PBEsol on HSE06 geometries gives Ni on Ti's site in tetragonal SrTiO3 in I4/mcm (charge -2, spin 1, about C4h symmetry) (remark: some of the distortion may be the host's own) a net spin on all the Ni atoms of 1.55 electrons, a net spin on all the O atoms of 0.41 electrons, a net spin on all the Sr atoms of -0.01 electrons and a net spin on all the Ti atoms of 0.05 electrons. PBEsol on HSE06 geometries gives a nickel substitutional on titanium (NiTi) in rutile (titania) (charge +1, spin 1/2, about C1 symmetry) (remark: this charge is never the stable one; the ground state is unsure) a net spin on all the Ni atoms of 0.05 electrons, a net spin on all the O atoms of 1.04 electrons and a net spin on all the Ti atoms of -0.09 electrons.